gas-phase dissociative ionization e⁻ + Ge(OH)(dmap) → Ge(dmap)⁺ + OH + 2 e⁻, dmap: 1-dimethylamino-2-propoxo by r2SCAN-D4//ωB97X-D3(BJ) (remark: not checked against measurements) => thermochemical threshold at 0 K 9.58 eV
gas-phase dissociative electron attachment e⁻ + Hacac → CH3CCHC(O)CH3 + OH⁻, parent molecule: acetylacetone (enol) by B2GP-PLYP-D3(BJ)//ωB97X-D3(BJ) (remark: not checked against measurements) => thermochemical threshold at 0 K 3.37 eV
gas-phase dissociative ionization e⁻ + LaCl3(OMe2) → LaCl2(OMe2) + Cl⁺ + 2 e⁻ by r2SCAN-D4//ωB97X-D3(BJ) (remark: not checked against measurements) => thermochemical threshold at 0 K 18.53 eV
gas-phase ion-pair dissociation e⁻ + TeCl(NCO) → Te(NCO)⁺ + Cl⁻ + e⁻ by B2GP-PLYP-D3(BJ)//ωB97X-D3(BJ) (remark: not checked against measurements) => thermochemical threshold at 0 K 7.64 eV